Formula  Space group  System  Functional  Remark  Calculated electronic band gap [eV]  experimental value
TiPdSi  Pnma  (001) surface, 3.7 Å film  hybrid DFT (HSE06)  -  0.0  -
Ge5Si3C2  Imm2  (010) surface, 3.6 Å film  DFT (LDA)  -  0.0  -
HfCo<sub>4</sub>Ge<sub>6</sub>  I-42m  -  HSE03  -  0.0  -
NaLiTe  P4/nmm  (100) surface, 11.2 Å film  hybrid DFT (HSE06)  -  2.6  -
Ni3Fe  P63/mmc  (0001) surface, 8.0 Å film  hybrid DFT (HSE06)  -  0.0  -
AuCoO<sub>2</sub>(11-20) surface  R-3m  d<sub>slab</sub> = 7.2 Å  HISS  -  1.0  -
Pd2AuTe6  No. 162  -  DFT-PBEsol  -  0.0  -
V<sub>6</sub>CuAg<sub>3</sub>  Amm2  -  DFT-PBEsol  doubtful: it relaxed to a cell whose proportions differ from the given one's by over 8%  0.0  -
Ru<sub>5</sub>Ni<sub>3</sub>(11-20) surface  P3m1  d<sub>slab</sub> = 6.6 Å  hybrid DFT (HSE06)  -  0.0  -
BaPtTe  P63/mmc  (11-20) surface, 4.6 Å film  hybrid DFT (HSE06)  -  0.7  -
Rh<sub>2</sub>CoSe<sub>6</sub>(110) surface  C2/m  d<sub>slab</sub> = 14.3 Å  DFT-PBEsol  -  0.0  -
Ba<sub>2</sub>SrMg  P4/mmm  -  DFT-PBEsol  -  0.0  -
In<sub>5</sub>As<sub>2</sub>Sb<sub>3</sub>(010) surface  Cm  d<sub>slab</sub> = 9.0 Å  HSE12  -  1.5  bulk InAs0.4Sb0.6 (alloy, F-43m): optical gap = 0.1 eV (298 K, approximate composition of gap minimum; may be raised by Moss-Burstein shift, optical absorption)
TiTa<sub>2</sub>NbC<sub>4</sub>(110) surface  P4mm  d<sub>slab</sub> = 6.6 Å  HSEsol  -  0.0  -
NiAuAgIn<sub>2</sub>(11-20) surface  P3m1  d<sub>slab</sub> = 6.6 Å  hybrid DFT (HSE06)  -  0.0  -
MgSc<sub>3</sub>In<sub>2</sub>(110) surface  P4/mmm  d<sub>slab</sub> = 5.0 Å  hybrid DFT (HSE06)  -  0.0  -
Nb<sub>2</sub>WSi<sub>2</sub>(100) surface  P4/mbm  d<sub>slab</sub> = 13.1 Å  MS-PBEl  -  0.0  -
Ta<sub>2</sub>MoMnRu<sub>2</sub>  I4mm  -  hybrid DFT (HSE06)  -  0.0  -
Li<sub>2</sub>PtH<sub>6</sub>(111) surface  Fm-3m  d<sub>slab</sub> = 11.4 Å  GLLB-SC  -  5.3  -
HfCuGeSi  P4/nmm  -  TASK  -  0.0  -
PuRh<sub>3</sub>  Pm-3m  -  hybrid DFT (HSE06)  -  0.0  band gap = 0 eV (AuCu3 type, metallic, no gap)
CuCdHgGaSe<sub>4</sub>  C2  -  SCAN0  -  1.7  -
BaMg<sub>2</sub>AuAg(100) surface  I4mm  d<sub>slab</sub> = 8.9 Å  HSEsol  -  0.0  -
CaZnSbH(11-20) surface  R-3m  d<sub>slab</sub> = 8.6 Å  HISS+SOC  -  2.0  -